First-principles data

With B2GP-PLYP-D3(BJ)//ωB97X-D3(BJ), we obtain for gaseous HfCl4(SMe2) (name: tetrachloro(dimethyl sulfide)hafnium) (remark: not checked against measurements) a first vertical ionization energy of 10.01 eV, an AIE of 9.06 eV, a vertical electron affinity (VEA) of 0.32 eV, an adiabatic electron affinity (EA_a) of 0.73 eV and a vertical detachment energy (VDE) of the anion of 1.45 eV.